DFT results

According to DFT (LDA), WTiN (Cm) has a density of states within about 0.2 eV of the Fermi level of 0.378 states/eV per atom.
At the rev-vdW-DF2 level, Bi₂MnS₄ (R3̄m) shows a calculated band gap of 0.79 eV.
At the DFT (LDA) level, IrTiO₃ (R3c) shows a density of states within about 0.2 eV of the Fermi level of 0.901 states/eV per atom.
At the DFT-PBE level, GeZrSi₂O₈ (I4̄m2) shows a calculated smallest direct gap of 1.264 eV.